Calculated properties

thallium interstitial in amorphous Al₂O₃, charge +1, Fermi level at mid-gap, mean over cells' lowest sites by DD-PBE0 on r2SCAN geometries (remark: not checked against measurements; a learned potential made the glass; the glass settled further in some cells) => solution energy (against a free Tl atom) -1.28 eV
CoSi (P2₁3, No. 198), S at a vacancy trap on the Co sublattice, S next to 3 Co and 5 Si, including the vacancy's formation, S taken from H2S with release of H2, removed Co referred to the pure element by r2SCAN (remark: not checked against measurements) => solution energy (without zero-point energy) 5.32 eV, solution energy (with zero-point energy) 5.24 eV
MoC (P-6m2), Be on Mo's site by RPBE on r2SCAN geometries (remark: not checked against measurements) => solution energy (against bulk Be and bulk Mo) 3.90 eV
Ti interstitial in hydrogenated amorphous silicon carbonitride (a-SiCN:H, 39 at.% H), charge 0, mean over cells' lowest sites by DD-PBE0 on r2SCAN geometries (remark: not checked against measurements; the glass is a bond-switching model) => solution energy (against a free Ti atom) -3.43 eV
Ta₂AlC (P6₃/mmc, No. 194), manganese substitutional on aluminum by RPBE on r2SCAN geometries (remark: not checked against measurements) => solution energy (against bulk Mn and bulk Al) 0.89 eV
ScAl (Pm3̄m, No. 221), ruthenium substitutional on scandium, rich limits set by the pure elements or spontaneous vacancies, ignoring other compounds by PBEsol on r2SCAN geometries (remark: not checked against measurements; may not be converged with the cell's size) => solution energy (Sc-rich, Ru from bulk Ru) 0.60 eV, solution energy (Al-rich, Ru from bulk Ru) -0.33 eV
Ta₄N₅ (I4/m, No. 87), sodium substitutional on tantalum, rich limits set by the pure elements or spontaneous vacancies, ignoring other compounds by PBEsol on r2SCAN geometries (remark: not checked against measurements) => solution energy (Ta-rich, Na from bulk Na) 2.40 eV, solution energy (N-rich, Na from bulk Na) -0.44 eV
an extra Al atom in amorphous As2Se3, charge +1, Fermi level at mid-gap, mean over cells' lowest sites by PBEsol on r2SCAN geometries (remark: not checked against measurements; a learned potential made the glass; the guest binds to a flaw of the glass in some cells) => solution energy (against bulk Al) -1.51 eV, solution energy (against a free Al atom) -5.32 eV